{"formula": "wurtzite gallium nitride", "case": "iron substitutional on gallium adjacent to a beryllium substitutional on gallium, charge -1, spin 5/2, about C1 symmetry, nucleus: Ga with 4 N at 1.93 to 1.97 Å, 3.12 Å from the atom with the most spin, mean of 2 alike", "xc": "HSE", "remark": "the isotropic part lacks core polarization", "isotropic hf interaction constant a of ⁶⁹Ga [MHz]": 9.00, "axial hyperfine coupling constant b of ⁶⁹Ga (with A∥ = a + 2b) [MHz]": 1.08}